Calculated properties

[r²SCAN] Hf₅TaSi₄ in P4/m, #83: electron occupation of the 5d subshell per hafnium atom = 3.2, DOS-weighted average of E − EF over occupied Hf 5d states = -2.18 eV, electron occupation of the 5d subshell per tantalum atom = 4.1, DOS-weighted average of E − EF over occupied Ta 5d states = -1.76 eV, electron occupation of the 3p subshell per silicon atom = 2.9, DOS-weighted average of E − EF over occupied Si 3p states = -3.42 eV